Simulation summary

| Compound | Case | Functional | Shortest Zn-Al contact [Å] | Nearest-neighbor Zn-Zn distance (shortest) [Å] | Increase in normal expansion over the pure, solute-free grain boundary [Å] |
|---|---|---|---|---|---|
| Zn at the Σ11 (113)[1-10] symmetric tilt grain boundary in fcc Al | substituting for Al, 7.56 solute atoms per nm² | r²SCAN | 2.61 | 2.82 | -0.01 |